Simulation summary

At the ωB97X-D3(BJ) level, gaseous RuO2(OH)⁻ (singlet, anion of: hydroxodioxoruthenium) shows a shortest center-to-ligand Ru-O distance of 1.677 Å, a maximum Ru–O distance (central atom to ligand) of 1.946 Å, a smallest O–Ru–O valence angle of 112 degrees and a largest O–Ru–O bond angle of 135 degrees.